First-principles data

HfZrO4 [Pc, No. 7], Sc-on-Hf substitution, spin-polarized, total moment 1 μB at charge state 0 and 0 μB at charge state -1 by DD-r²SCAN (remark: the same atoms are lower as another defect; the host also self-traps holes; such values missed their lab check) => vertical photoionization energy (hole release from charge 0) 2.50 eV